DFT results

r2SCAN+rVV10 predicts that bismuthyl nitrate in Pcca, orthorhombic has a total magnetic moment per atom of 0.00 μB per atom.